Simulation summary

compound, space group, method, ε(0)
Ag2SnF6, P-31m, r2SCAN+D3(BJ)-ATM, 6.5
LaSeO3Cl, P21/m, GGA-PBEsol, 9.4